initially clean, siloxane-terminated α-quartz SiO$_{2}$(0001) surface after adsorption of 4.9 HCl molecules per nm², reaction HCl(g) → HCl(surface, split or whole), simulation cell with a 1.44 nm² cross-section parallel to the surface; rev-vdW-DF2//r2SCAN+rVV10 (remark: not checked against measurements; a rebuilt layer, which a real surface needn't reach); avg. reaction energy, zero to current coverage: -0.77 eV; mean energy change of the reaction on going from 3.5 nm⁻² to this coverage: -0.80 eV
MgO in Fm$\bar{3}$m, Mg knock-on, one 39.1 eV recoil event along [-0.03 0.87 1] in a 184-atom cell at 0 K, 6-fold coordinated by O, launched 41° from the vector to a bonded neighbour, initial line of flight passing 0.2 Å from the Mg atom 3.0 Å ahead; r2SCAN molecular dynamics; recoil atom kinetic energy after 3.19 fs: 36.89 eV; recoil atom kinetic energy after 4.48 fs: 34.56 eV; recoil atom kinetic energy after 7.13 fs: 27.85 eV; recoil atom kinetic energy after 10.03 fs: 19.79 eV; recoil atom kinetic energy after 15.4 fs: 2.27 eV; recoil atom kinetic energy after 22.81 fs: 0.10 eV
H_i point defect near the interface of a-HfO$_{2}$ on a-In$_{3}$GaZn$_{2}$O$_{8}$, depth 0.1 Å from interface 2 into amorphous HfO$_{2}$, bonded to 1 O (charge +1), to 1 Hf + 1 In (charge -1), E$_{F}$ at VBM(a-In$_{3}$GaZn$_{2}$O$_{8}$), relative to gas-phase H$_{2}$ molecules; r2SCAN (remark: one site in one model; not checked against measurements); E$_{f}$ (q = +1): -1.92 eV; E$_{f}$ (q = 0): 2.40 eV
CH$_{2}$NH(ads) → CH$_{2}$(ads) + NH(ads) on mixed-terminated (N/Ti) TiN(100); harmonic transition-state theory on rev-vdW-DF2 (remark: this method missed its lab check on barriers; the barrier may be too low, as DFT didn't follow the whole path); log10 k$_{f}$(200 °C) in s⁻¹: -5.4; log10 k$_{f}$(300 °C) in s⁻¹: -2.1; log10 k$_{f}$(400 °C) in s⁻¹: 0.2; log10 of the reverse reaction rate per site in s⁻¹ at unit coverages and 300 °C: 7.6; log10 of the probability of reaction per surface impingement from the gas at 300 °C: -9.9
non-crystalline Si$_{3}$N$_{4}$, reaction Si-N + NH3 → Si-NH2 + H-N of one molecule with one Si-N bond, representative scissile bond of 1.74 Å, attacked Si center 4-fold coordinated by N, departing N 3-fold by Si, angled 118° and 124° from that bond; rev-vdW-DF2 on r2SCAN+rVV10 geometries (remark: barely checked against measurements; a learned potential made the glass; other bonds change too; probably about 0.2 eV too low, to judge by coupled cluster on molecules; the highest of 2 saddles; includes the molecule's move from another atom, where it may react more easily; the attacked bond doesn't fully break; a higher saddle may lie on the way); barrier height from the molecule's lowest-energy configuration adjacent to the bond: 1.31 eV
inward diffusion of H at the Ni/Si-terminated NiSi(111) surface, axes b < a < c, 1.3 H atoms/nm², from its most stable site up to 2.15 Å deep to that 2.15 to 4.3 Å deep, no tunneling; r2SCAN+rVV10 + harmonic transition-state theory on rescaled rev-vdW-DF2 geometries and vibrations (remark: not checked against measurements); log10 k (k in s⁻¹) at 200 °C: 9.1; log10 k (k in s⁻¹) at 300 °C: 9.8; log10 k (k in s⁻¹) at 400 °C: 10.3
solution-phase reaction HF + [GeF$_{4}$(OH)$_{2}$]²⁻ → H$_{2}$O + [GeF$_{5}$(OH)]²⁻ (solvent: water); PBE0-D3(BJ)/SMD//B3LYP-D4 with 12 explicit outer waters (remark: not checked against measurements, and ωB97M-V/SMD's mean absolute error on binding constants is 1.8 log units); logarithm of the equilibrium constant (log_10 K) at 25 °C: 5.2
bare tungsten(110), reaction APTES → C9H22NO3Si* + H* (by C-H scission; APTES = (3-aminopropyl)triethoxysilane), cell footprint 1.13 nm²; r2SCAN+rVV10 (remark: not checked against measurements); ΔE, separated reactants → adsorbed products, annealed surface: -3.54 eV
gaseous Pt(C2H4)(CO)2, name: dicarbonyl(ethylene)platinum; ωB97M-V without VV10//ωB97X-D3(BJ) (remark: not checked against measurements); mean electronic polarisability at zero frequency: 13.3 Å³
gas-phase reaction Rh(Me-amd)(CO)2 + NH3 → Rh(NH2)(CO)2 + HMe-amd, Me-amd: N,N'-dimethylacetamidinato; r2SCAN-D4//PBE0-D3(BJ) (remark: not checked against measurements); reaction enthalpy change, ΔH$_{rxn}$ (298 K): 125.4 kJ/mol
SnFI + F⁺ + 2e⁻ channel in the electron ionization of gas-phase SnF$_{2}$I; PBE0-D3(BJ)//ωB97X-D3(BJ) (remark: not checked against measurements); thermochemical reaction threshold ΔE(0 K): 20.36 eV
pair of neutral Be and Ge atoms in vacuum, lowest-energy state found, zero impact parameter, as a function of c.m. collision energy; scalar-relativistic PBE0 (remark: not checked against measurements); distance of closest approach r$_{0}$ at E = 1 eV: 1.620 Å; distance of closest approach r$_{0}$ at E = 3 eV: 1.501 Å; distance of closest approach r$_{0}$ at E = 10 eV: 1.262 Å; distance of closest approach r$_{0}$ at E = 30 eV: 0.976 Å; distance of closest approach r$_{0}$ at E = 100 eV: 0.699 Å; distance of closest approach r$_{0}$ at E = 300 eV: 0.4986 Å
ZrSi in Cmcm, off-center O on Si's site; PBEsol (remark: not checked against measurements); formation energy relative to the most stable O site in the extreme Zr-rich limit, where a native defect has zero formation energy: 0.00 eV; formation energy relative to the most stable O site in the extreme Si-rich limit, where a native defect has zero formation energy: 1.74 eV; relative formation energy of O (most stable site = 0) at chemical potentials midway between the two limits: 0.00 eV
bixbyite In2O3 in Ia-3, N on O's site next to Zn on In's site, charge +1, C1 symmetry; HSE06 at r2SCAN's lattice; d(N–O) at the defect: 1.364 Å
Mo in Im$\bar{3}$m, interstitial hydrogen atom at the 1/2⟨111⟩ edge dislocation, Burgers vector b = 1/2⟨111⟩, ξ = ⟨112⟩, glide on (110), linear defect density of 1 per 7.7 Å; r2SCAN on PBEsol geometries (remark: this method missed its lab check in other metals); dislocation binding energy E$_{b}$ (E$_{b}$ > 0 means attraction): 0.74 eV
wurtzite GaN with Sc on 25% of the cation sites, (0001) film at 0% biaxial strain, one quasi-random Ga36Sc12N48 cell; r2SCAN+rVV10; mean BEC of Ga perpendicular to c: 2.69 e; average cc component of the Born effective charge tensor of Ga: 2.79 e; mean BEC of Sc perpendicular to c: 3.02 e; average cc component of the Born effective charge tensor of Sc: 3.30 e; mean BEC of N perpendicular to c: -2.77 e; average cc component of the Born effective charge tensor of N: -2.92 e